Calculated properties

VCr3Ni3 in Cm by DFT (r2SCAN) (remark: the magnetic order is undecided) → largest atomic moment 2.63 μB, magnetisation 0.07 T, size of the spin polarisation at Fermi level 0.00 %
CoRuO2(BO3) in P21/c by r2SCAN+U → volume 10.5 Å³/atom
GaAlTeS in R3m by r2SCAN+rVV10 → volume 25.9 Å³/atom
Pr2Cd3Sb4 in P-3m1 by r2SCAN+rVV10 → density 6.62 g/cm³, energy above competing phases 42 meV/atom, states at Fermi level 0.03 per eV per atom
HfZn3 in Cmcm, (1 3 2) slab by DFT (r2SCAN) → surface energy 1.66 J/m2
Ag4CdFe2SnO8 in P2/c by DFT (r2SCAN) → formation energy -1.08 eV/atom
RbCrV2O7 in P2/c by r2SCAN+U → volume 12.5 Å³/atom
ZrNb3Mn4Si4 in Pm by DFT (r2SCAN) → volume 14.7 Å³/atom
InVTe3 in P21/m by r2SCAN+rVV10 → density 6.09 g/cm³, energy above competing phases 22 meV/atom, cohesive energy 3.50 eV/atom
Mn3Al in P63/mmc by DFT (r2SCAN) → volume 14.5 Å³/atom
Zr2WN4 in Fd-3m by DFT (r2SCAN) → calculated band gap 0.00 eV
YMn4C3 in Pm by DFT (r2SCAN) (remark: the magnetic order is undecided) → largest atomic moment 2.89 μB, magnetisation 0.12 T, size of the spin polarisation at Fermi level 4 %, lead of parallel spins over the best other order -63.1 meV per magnetic atom
ScTiMn4 in R3m, double counting: fixed, bands: pbesol, kelvin: 600 by PBEsol+DMFT at 600 K with a fixed double counting, paramagnetic → paramagnet's gap by DMFT 0.0 eV, mass enhancement by DMFT 3.06, electronic heat capacity coefficient γ by DMFT, per formula unit 87.1 mJ/(mol K²), paramagnet's largest lasting local moment along one axis by DMFT 1.70 μB, largest instantaneous local moment along one axis by DMFT 2.67 μB
MgTaN2 in Pmma, no spin by DFT (r2SCAN) → formation energy -1.33 eV/atom
HfCrAs in P-62m, (10-11) slab by DFT (r2SCAN) → surface energy 1.74 J/m2
CuNiO2 in C2/m by hybrid DFT (HSE06) → formation energy -1.07 eV/atom
Sr4ScHO5 in R-3m by DFT (r2SCAN) → volume 16.1 Å³/atom
Mn3GaAl5 in P4/nmm by DFT (r2SCAN) → density 4.77 g/cm³, cohesive energy 3.63 eV/atom, states at Fermi level 0.377 per eV per atom
NaFeSe2 in P3m1 by DFT (r2SCAN) → net magnetic moment 0.00 μB/atom
Mg4VO5 in R-3m by hybrid DFT (HSE06) → calculated band gap 3.12 eV
Zr2TiN4 in Pna21 by DFT (r2SCAN) → volume 11.3 Å³/atom
ZrReB3 in Cmcm by DFT (r2SCAN) → net magnetic moment 0.00 μB/atom
BaMnSbSe4 in P21/c by DFT (r2SCAN) → density 5.02 g/cm³, energy above competing phases 48 meV/atom, cohesive energy 3.61 eV/atom
Pb2OsO4 in P42/mbc by DFT (r2SCAN) → density 9.42 g/cm³, energy above competing phases 72 meV/atom, cohesive energy 4.73 eV/atom